Calculated properties

r2SCAN+rVV10 run on C9H9NO5S in P-1 finished: energy of formation = -0.44 eV per atom
r2SCAN+rVV10 run on LaCmCl6 in P-6 finished: energy of formation = -2.75 eV per atom
r2SCAN meta-GGA run on SrIrGe in P6_3/mmc finished: energy of formation = -0.63 eV per atom
r2SCAN+rVV10 run on Rb4Ce3ScSe8 in R-3m finished: energy of formation = -1.96 eV per atom
r2SCAN+rVV10 run on Na3ScNp2Se6 in C2/m finished: energy of formation = -1.76 eV per atom
r2SCAN+rVV10 run on Ba2Cu2Al in R-3m finished: energy of formation = -0.16 eV per atom
r2SCAN meta-GGA run on Ca5Pd4 in C2/m finished: energy of formation = -0.62 eV per atom
r2SCAN meta-GGA run on Mo3FeNiN in P2_13 finished: energy of formation = -0.21 eV per atom
r2SCAN meta-GGA run on MnNi2PdPt in P2_1/m finished: energy of formation = -0.23 eV per atom
r2SCAN+rVV10 run on C24H26N4S2 in P-1 finished: energy of formation = -0.04 eV per atom
r2SCAN+U run on MnFeF4 in Pnc2 finished: energy of formation = -2.73 eV per atom
r2SCAN meta-GGA run on NaLi3Rh2O6 in C2/m finished: energy of formation = -1.53 eV per atom
r2SCAN+rVV10 run on La6AsTe5 in C2/m finished: energy of formation = -1.87 eV per atom
r2SCAN+rVV10 run on CsTlOsO4 in I-4 finished: energy of formation = -1.17 eV per atom
r2SCAN meta-GGA run on GeS in P4_2/mnm finished: energy of formation = -0.16 eV per atom [measured: GeS (orthorhombic, Pnma): formation enthalpy = -69 kJ/mol]
r2SCAN meta-GGA run on Ba2CuZnSb2F14 in C2/c finished: energy of formation = -2.89 eV per atom
r2SCAN meta-GGA run on Na3AlF6 in Immm finished: energy of formation = -3.33 eV per atom [measured: Na3AlF6 (cryolite, P21/c): formation enthalpy = -3.404 eV/atom (298 K)]
r2SCAN meta-GGA run on WCrNi14 in P4/mmm finished: energy of formation = 0.02 eV per atom
r2SCAN+rVV10 run on Rb2NiMnS4 in Fddd finished: energy of formation = -0.98 eV per atom
r2SCAN meta-GGA run on FrSr2Ta3O10 in P4/mmm finished: energy of formation = -3.18 eV per atom
r2SCAN meta-GGA run on Ca3Hf3TaN8 in R-3m finished: energy of formation = -1.57 eV per atom
r2SCAN+rVV10 run on Ba2AsSe5 in Cm finished: energy of formation = -1.19 eV per atom
r2SCAN+U+rVV10 run on Tl3MnIn3Br8 in R-3m finished: energy of formation = -0.86 eV per atom
r2SCAN+rVV10 run on C8H5Cl2NO in P2_1/c finished: energy of formation = -0.17 eV per atom
r2SCAN meta-GGA run on MgZr3N in C2/m finished: energy of formation = -0.77 eV per atom
r2SCAN meta-GGA run on Y4Rh7P6 in Im-3m finished: energy of formation = -1.20 eV per atom
r2SCAN meta-GGA run on Sr2AlSn3 in Cm finished: energy of formation = -0.47 eV per atom
r2SCAN+rVV10 run on C4H11N2O6P in P21 finished: energy of formation = -0.80 eV per atom
r2SCAN+rVV10 run on YAuSnSe3 in Pnma finished: energy of formation = -1.01 eV per atom
r2SCAN meta-GGA run on Sc4Ir3Pd in P4/mmm finished: energy of formation = -1.07 eV per atom
r2SCAN+rVV10 run on GaTh4Se3 in Pm-3m finished: energy of formation = -1.49 eV per atom
r2SCAN meta-GGA run on LaMg2Al9 in R-3m finished: energy of formation = -0.14 eV per atom